{"formula": "BaSn(BO3)2", "sg": "R-3", "xc": "r2SCAN+rVV10", "wavenumber of the lowest optical phonon at the Γ point [1/cm]": 94, "ω_max(Γ) with LO–TO splitting [1/cm]": 1388}